Formula, Space group, System, Method, Remark, Result
monoclinic Ni₂Cu₅, "C2/m, No. 12", -, PW91, -, mean atomic volume 11.5 Å³ per atom
hexagonal WMoB₄, "P6̄m2, No. 187", -, DFT-PBE, doubtful: it includes the strain energy of another functional's geometry, configurational energy relative to the ordered P3̄m1 structure containing 14% unlike pairs 1.441 meV atom⁻¹
orthorhombic Ge₇Si, "Pmm2, No. 25", ε_biax = -1.5% in the (100) plane, DFT (LDA), -, lowest zone-centre optic mode frequency (negative when imaginary) 74.70 cm^-1
rhombohedral In₅P₃As₂, "R3m, No. 160", "ε_[0001] = +1%, uniaxial", GFN1-xTB (tight binding), -, total energy per atom referenced to zero strain 0.611 meV atom⁻¹; uniaxial stress (tension positive) 0.739 GPa